Calculated properties

## tetragonal ordered Ca0.5Sr0.5PbO3 (P4/mmm)
SevenNet-l3i5 (machine-learned potential) results
remark: without LO-TO splitting
maximum zone-center phonon frequency (no LO-TO splitting): 628 1/cm

## TaWTe4, 2D sheet
PBEsol results
workfunction: 4.97 eV

## orthorhombic PrZrFeGe4 (Cmcm)
PBE results
lattice parameter along the a axis: 3.848 Å
length of lattice vector b: 36.96 Å
unit cell dimension c: 3.829 Å

## hexagonal Al2NP (P-6m2)
rVV10 results
CBM effective mass: 0.16 m_0

## BaVSe3 (P63/mmc), spins alternating (0001) planes
PBEsol results
calculated density: 5.970 g/cm^3
mean distance to the closest neighbouring atom: 2.683 Å

## trigonal ordered Sn0.8Ge0.2S0.4Se1.6 (P3m1)
rev-vdW-DF2 results
E_form: -0.31 eV per atom

## rhombohedral Sn2Zr2CGe3 (R3m)
LDA results
near-Fermi-level density of states (DOS, window half-width ≈ 0.2 eV): 0.387 states/eV per atom

## trigonal FeCoPt (P3m1)
r2SCAN results
magnetization M: 1.71 μB/atom

## Y2Ge2S5, 2D sheet
PBE results
VBM depth below vacuum: 6.70 eV

## rhombohedral Co3NiSi4 (R3), +2.4% uniaxial strain along [0001]
AM05 results
near-Fermi-level density of states (DOS, window half-width ≈ 0.2 eV): 0.408 states/eV per atom
elastic strain energy: 5.965 meV per atom
uniaxial stress (+ tensile, − compressive): 7.383 GPa

## TaWN2 (Pmm2)
r2SCAN results
volume: 10.5 Å³/atom

## GaSe, 2D sheet, +3% uniaxial strain in its plane, at right angles to a shortest lattice vector, other dimensions held
PBE+SOC results
calculated band gap: 1.46 eV